The neutral point defect Al_In (site 3 of 3) in AlAsInP in #156 (36 atoms/cell) was studied in r2SCAN meta-GGA, where its mean outward relaxation of the nearest neighbours around the defect equals -0.147 Å and its largest displacement of a host atom equals 0.167 Å.
The neutral point defect V_O in siderite (CFeO₃) (30 atoms/cell) was studied in DFT (PBEsol), where its mean outward relaxation of the nearest neighbours around the defect equals -0.236 Å and its largest displacement of a host atom equals 0.777 Å.
Within DFT (PBE), the neutral point defect P_N in B₂NP in #156 (36 atoms/cell) is found to have a mean outward relaxation of the nearest neighbours around the defect of 0.235 Å and a largest displacement of a host atom of 0.257 Å.
Within DFT (PBE), the neutral point defect V_O in stishovite (O₂Si) in #136 (24 atoms/cell) is found to have a mean outward relaxation of the nearest neighbours around the defect of -0.043 Å and a largest displacement of a host atom of 0.084 Å.
Within DFT (PBEsol), the neutral point defect V_Zn in O₃SnZn in #155 (40 atoms/cell) is found to have a mean outward relaxation of the nearest neighbours around the defect of 0.127 Å and a largest displacement of a host atom of 0.197 Å.
The neutral point defect In_Al (6-fold site) in AlInO₃ in #1 (30 atoms/cell) was studied in r2SCAN meta-GGA, where its mean outward relaxation of the nearest neighbours around the defect equals 0.198 Å and its largest displacement of a host atom equals 0.315 Å.
Within DFT (PBEsol), the neutral point defect Ni_Zr in Ni₄ZnZr in #216 (24 atoms/cell) is found to have a mean outward relaxation of the nearest neighbours around the defect of -0.065 Å and a largest displacement of a host atom of 0.225 Å.
Within r2SCAN meta-GGA, the neutral point defect V_Ti (site 1 of 2) in HfO₈Ti₂Zr in #8 (36 atoms/cell) is found to have a mean outward relaxation of the nearest neighbours around the defect of 0.094 Å and a largest displacement of a host atom of 0.453 Å.
The neutral point defect Ta_Y in M'-O₄TaY (24 atoms/cell) was studied in DFT (PBE), where its mean outward relaxation of the nearest neighbours around the defect equals -0.046 Å and its largest displacement of a host atom equals 0.343 Å.
A neutral As vacancy (site 1 of 4) in InGa5P2As4 in Pm (24-atom cell) was studied in DFT (PBEsol), where its mean outward relaxation of the nearest neighbours around the defect equals -0.179 Å and its largest displacement of a host atom equals 0.752 Å.
Within DFT (PBEsol), a neutral Si vacancy (site 2 of 3) in open-framework Si (Si24) in Cmcm (60-atom cell) is found to have a mean outward relaxation of the nearest neighbours around the defect of -0.360 Å and a largest displacement of a host atom of 0.506 Å.
Within DFT (PBEsol), the neutral point defect Bi_Nb in BiNb₆Sb in #200 (32 atoms/cell) is found to have a mean outward relaxation of the nearest neighbours around the defect of 0.066 Å and a largest displacement of a host atom of 0.136 Å.
The neutral point defect Ga_In in AlGaIn₂O₆ in #187 (30 atoms/cell) was studied in DFT (PBEsol), where its mean outward relaxation of the nearest neighbours around the defect equals -0.127 Å and its largest displacement of a host atom equals 0.129 Å.
Within DFT (PBEsol), the neutral point defect V_N (next to 3 Si) in GeN₈Si₅ in #82 (28 atoms/cell) is found to have a mean outward relaxation of the nearest neighbours around the defect of -0.059 Å and a largest displacement of a host atom of 0.189 Å.
The neutral point defect V_O in KO₃RbSn₂ in #166 (28 atoms/cell) was studied in DFT (PBEsol), where its mean outward relaxation of the nearest neighbours around the defect equals -0.294 Å and its largest displacement of a host atom equals 0.294 Å.
Within rev-vdW-DF2, the neutral point defect Sb_Te (next to 3 Ga) in GaGe₂SbTe₅ in #156 (36 atoms/cell) is found to have a mean outward relaxation of the nearest neighbours around the defect of 0.008 Å and a largest displacement of a host atom of 0.114 Å.
Within DFT (PBE), the neutral point defect V_Na in CuNaO in #139 (36 atoms/cell) is found to have a mean outward relaxation of the nearest neighbours around the defect of 0.163 Å and a largest displacement of a host atom of 0.197 Å.
The neutral point defect In_Sc in InN₂Sc in #123 (32 atoms/cell) was studied in DFT (PBEsol), where its mean outward relaxation of the nearest neighbours around the defect equals 0.045 Å and its largest displacement of a host atom equals 0.065 Å.
The neutral point defect V_Li in Li₂O in #225 (48 atoms/cell) was studied in DFT (PBEsol), where its mean outward relaxation of the nearest neighbours around the defect equals 0.134 Å and its largest displacement of a host atom equals 0.192 Å.
The neutral point defect V_Zn in O₃SZn₄ in #215 (32 atoms/cell) was studied in DFT (PBE), where its mean outward relaxation of the nearest neighbours around the defect equals 0.124 Å and its largest displacement of a host atom equals 0.415 Å.
The neutral point defect V_Al (site 2 of 5) in Al₁₀MoW in #149 (36 atoms/cell) was studied in DFT (PBEsol), where its mean outward relaxation of the nearest neighbours around the defect equals -0.040 Å and its largest displacement of a host atom equals 0.135 Å.
Within DFT-LDA, the neutral point defect V_C (site 4 of 6) in C₂SiTa in #156 (36 atoms/cell) is found to have a mean outward relaxation of the nearest neighbours around the defect of 0.215 Å and a largest displacement of a host atom of 0.537 Å.
Within DFT (PBE), a neutral O vacancy (site 2 of 4) in CdZnW2O8 in P2 (24-atom cell) is found to have a mean outward relaxation of the nearest neighbours around the defect of -0.232 Å and a largest displacement of a host atom of 0.906 Å.
The neutral point defect V_As in Al₂AsP in #156 (36 atoms/cell) was studied in DFT (PBEsol), where its mean outward relaxation of the nearest neighbours around the defect equals -0.165 Å and its largest displacement of a host atom equals 0.480 Å.